According to DD-r2SCAN, a nitrogen interstitial defect (Nᵢ) in monoclinic Ga₂O₃ (spin-polarized, total moment 2 μB at charge state +1 and 1 μB at charge state 0, not the lowest-energy structure but a metastable one at charge state +1) (remark: such values missed their lab check) has a vertical emission energy for radiative electron capture at charge state +1 of 1.08 eV and a vertical photoionisation energy for electron release from charge state 0 of 4.13 eV.

According to HISS, the vacancy–arsenic complex (VO–AsSi) in alpha-quartz SiO₂ (P3₂21, No. 154) (spin-polarized, total moment 1 μB at charge state +2 and 0 μB at charge state +1, not the lowest-energy structure but a metastable one at charge state +1) (remark: it has rearranged away from the named sites; an unsure charge correction; such values missed their lab check) has a vertical emission energy for radiative electron capture at charge state +2 of 5.83 eV, a vertical photoionisation energy for electron release from charge state +1 of 8.61 eV, a vertical photoluminescence energy for hole capture at charge +1 of 0.36 eV and a vertical optical transition energy for hole ionization at q = +2 of 3.14 eV.

According to DFT-HSE06, an iridium interstitial defect (Irᵢ) in β-Si₃N₄ (spin-polarized, total moment 1 μB at charge state -2 and 0 μB at charge state -3, not the lowest-energy structure but a metastable one at charge state -3) (remark: one charge is never the lowest (negative U); such energies were too low in their lab check) has a vertical emission energy for radiative electron capture at charge state -2 of 0.58 eV, a vertical photoionisation energy for electron release from charge state -3 of 2.02 eV, a vertical photoluminescence energy for hole capture at charge -3 of 3.75 eV and a vertical optical transition energy for hole ionization at q = -2 of 5.19 eV.

At the DD-r2SCAN level, Ta on Si's site in 4H-SiC (P63mc) (on the quasi-cubic site of Si, net spin 0 μB at charge +1 and 1 μB at charge 0) (remark: such values missed their lab check) shows a vertical emission energy for radiative electron capture at charge state +1 of 0.51 eV, a vertical photoionisation energy for electron release from charge state 0 of 1.24 eV, a vertical photoluminescence energy for hole capture at charge 0 of 2.27 eV and a vertical optical transition energy for hole ionization at q = +1 of 3.00 eV.